We ran PBEsol ΔSCF on r2SCAN geometries on S on As's site in zinc-blende AlAs (F-43m) (charge +1, atom: Al with 3 As at 2.44 Å and 1 S at 2.47 Å, 2.5 Å from the defect) (remark: such values missed their lab check, which had only other elements; one k-point can split like atoms by about 0.3 eV) and found that its core-level Al 2p binding-energy shift (relative to the perfect crystal) is 0.83 eV.
When an O vacancy holding one H in amorphous SnO2 (mean over sites) is calculated with HSE06 (relaxed in HSE06) (remark: a learned potential made the glass; not checked against measurements), the reaction energy per H of filling the vacancy from H2 gas (negative if favourable) (charge 0 when empty and +1 when filled, Fermi level at the conduction band minimum) is -0.54 eV and the reaction energy per H of filling the vacancy from H2 gas (negative if favourable) (charge +2 when empty and +1 when filled, Fermi level at the conduction band minimum) is 0.23 eV.
When an O atom (neighbours Zn at 1.95 Å (which has 4 O), Zn at 1.97 Å (4 O), Zn at 1.97 Å (4 O), Zn at 2.05 Å (6 O); 3.33 Å from the defect) at interstitial H (charge -1; as H on metal; nearest metals Zn at 1.6 Å, Zn at 1.9 Å, In at 2.2 Å, Zn at 3.0 Å and Zn at 3.1 Å) in amorphous indium zinc oxide with an atomic In:Zn ratio of 1:3 is calculated with r2SCAN ΔSCF (remark: not checked against measurements; a learned potential made the glass; usually not the lowest form at this charge; without the cell's charged background, about 0.2 eV higher per unit of positive charge), the core-level O 1s binding-energy shift (relative to its element's mean in the defect-free film) is -0.40 eV.
When NH3* on C6H6-precovered Mo(321), 1.2 C6H6 nm⁻² (in-plane cell area 1.67 nm²) is calculated with rev-vdW-DF2, the shortest bond from adsorbate N to surface Mo is 2.29 Å and the longest N-H bond length within the adsorbate is 1.03 Å.